First-principles data

Q: What does r2SCAN+rVV10 give for the (101) surface of BaZnBi2 [I4/mmm] (ending in Bi over Bi and Zn)?
A: The vacuum work function is 4.1 eV.

Task: estimate the r2SCAN result for the (110) surface of ZrMn4Al8 [I4/mmm] (ending in 2 Mn over 2 Al).
Answer: vacuum work function 4.1 eV